First-principles data

At the transition-state theory on r2SCAN+rVV10 level, the reaction CoCp(CO)2 → Co(C5H5)(CO)* + CO (CoCp(CO)2 = dicarbonyl(cyclopentadienyl)cobalt) at a full inhibitor layer of acetic acid (bound by AcOH + OH* → C2H3O2* + H2O; 3.4 per nm²), less one molecule per cell, on a-SiO₂ (4.1 OH/nm²) (supercell area 1.45 nm², p_gas = 10 Pa) (remark: not checked against measurements; a higher saddle may lie on the way; no saddle was found; one patch of a glass that a learned potential made; the products lie above the transition state; the slab has a lower form; with estimated vibrations) shows a common logarithm of the net per-site reaction rate in s⁻¹ at 150 °C, competition from other reactions ignored of -17.4, a common logarithm of the net per-site reaction rate in s⁻¹ at 250 °C, competition from other reactions ignored of -13.9 and a common logarithm of the net per-site reaction rate in s⁻¹ at 350 °C, competition from other reactions ignored of -11.6.
According to transition-state theory on r2SCAN+rVV10, the reaction O-[C5H10F3Si]* + Hf(NMe2)4 → O-Hf(NMe2)3* + [C5H10F3Si]NMe2 (Hf(NMe2)4 = tetrakis(dimethylamido)hafnium) at a full inhibitor layer of (dimethylamino)dimethyl(3,3,3-trifluoropropyl)silane (bound by SiMe2(C2H4CF3)(NMe2) + H* → SiC5H10F3* + C2H7N; 1.7 per nm²), less one molecule per cell, on amorphous HfO2 with 6.7 OH per nm² (1.19 nm² cell, gas at 10 Pa) (remark: not checked against measurements; an unconfirmed saddle; one patch of a glass that a learned potential made; the separated products may be too high; with estimated vibrations) has a common logarithm of the net per-site reaction rate in s⁻¹ at 150 °C, competition from other reactions ignored of -10.4, a common logarithm of the net per-site reaction rate in s⁻¹ at 250 °C, competition from other reactions ignored of -9.7 and a common logarithm of the net per-site reaction rate in s⁻¹ at 350 °C, competition from other reactions ignored of -9.3.